With DFT (r2SCAN), we obtain for IrPdP6 [C2/m] a volume of 16.6 Å³ per atom.

With DFT (r2SCAN), we obtain for Tl2PdBr2Cl2 [Cmmm, orthorhombic] a theoretical CBM − VBM energy difference with spin-orbit interaction (negative for overlap) of 0.75 eV.

With r²SCAN+rVV10, we obtain for NaHgBS3 [P-6c2, hexagonal] a net magnetic moment μ of 0.00 μ_B/atom.

With hybrid DFT (HSE06), we obtain for KNaBeI4 [Pnma] a theoretical bandgap of 5.10 eV.

Calculations on CaPd2P2 [I4/mmm, tetragonal] with DFT (r2SCAN) yield an electrical resistivity at 300 K of 20.1 μΩ cm.

Calculations on RbVMoO6 [Cc, monoclinic] with DFT (r2SCAN) yield a theoretical bandgap of 2.65 eV.

Calculations on Rb3In2P3 [P-62m, hexagonal] with r²SCAN+rVV10 yield a volume of 32.2 Å³ per atom.

Calculations on NaCdSb [Pnma] with HSE06+D3 yield a theoretical bandgap of 0.52 eV.